Simulation summary

nitrogen at the Σ7 (321)[-111] symmetric tilt grain boundary in fcc rhodium, one solute atom per 0.81 nm² / RPBE (remark: the same calculation in r2SCAN missed its lab check) / segregation energy at the most stable site, relative to an interstitial site in bulk Rh (negative = favorable segregation) -0.85 eV